DFT-LDA predicts that neutral v_Ga (4-fold site) in Ca2InGa3Al4 (P-4m2, #115) (supercell size: 40 atoms) has a density of states within about 0.4 eV of the Fermi level of 0.305 states/eV per atom.

rev-vdW-DF2 gives the (001) surface of IrPTe (Pbca) (6.1 Å film) an electron affinity of 4.47 eV.

HSE06 hybrid DFT gives Ni substituting for Cu in Sr2Pt4CuAl3 (P-4m2) (1 in 4) a substitution energy of 0.46 eV.

MACE-MPA-0 (machine-learned potential) gives Ti2NiPd5 (I4/mmm, #139) a bulk modulus of 191 GPa.

HSE03 gives ordered Mg0.5Zn0.5S (110) (Pmn2_1, #31) (10.1 Å slab) an electron affinity of 3.07 eV.

r2SCAN meta-GGA predicts that neutral Rb_i in CsRbPdS2 (Imm2, #44) (supercell size: 35 atoms) has a largest shift of a host atom of 1.472 Å.

HSE06 hybrid DFT predicts that Ca2Ru3O8 (110) (C2/m, #12) (5.0 Å slab) (remark: doubtful) has an electron affinity of 3.50 eV.

HSE06 hybrid DFT gives RuIr3 (10-10) (P6_3/mmc, #194) (9.4 Å slab) (remark: doubtful: it includes the strain energy of another functional's geometry) a surface energy of 2.89 J/m².